Calculated properties

crystal & symmetry & system & method & remark & electron effective mass [m_e] \\
\hline
MgZnSi2N4 & P21 & -4.5% uniaxial strain along [001] & PBE+D3(BJ) & - & 0.35 \\
Cd6SeSTe4 & C222 & - & DFT (PBE) & - & 0.05 \\
CuBiO2 & Immm & -1.5% biaxial strain in the (010) plane & r2SCAN meta-GGA & - & 0.37 \\
ordered Sn$_{0.75}$Ge$_{0.75}$Si$_{1.5}$N$_4$ & P1, No. 1 & - & DFT (PBEsol) & - & 0.34 \\
ordered W$_{0.25}$Mo$_{0.75}$Te$_2$ & Imm2, No. 44 & -1.5% (010) biaxial strain & rev-vdW-DF2 & doubtful & 0.43 \\
GaAl2Sb3 & Imm2 & +2.25% uniaxial strain along [010], other dimensions held & DFT (PBEsol) & doubtful & 0.05 \\
KLaZr$_2$O$_6$ & Pmm2, No. 25 & - & r2SCAN meta-GGA & doubtful & 0.72 \\
ordered Ba$_{0.5}$Sr$_{0.5}$Hf$_{0.5}$Ti$_{0.5}$O$_3$ & Pmmm, No. 47 & -1.5% axial strain in the [001] direction & DFT (PBEsol) & doubtful: the result may have an error that comes from the set-up or the analysis & 0.65 \\